Simulation summary

## rhombohedral Mo1 Nb6 (space group R-3, rhombohedral)
PET-OMAD-S (machine-learned potential) results
elastic constant C44: 39.60 GPa
Poisson's ratio (Hill average): 0.411
longitudinal speed of sound in a polycrystal: 4.712 km/s
transverse speed of sound in a polycrystal: 1.828 km/s
elastic Debye temperature: 239.1 K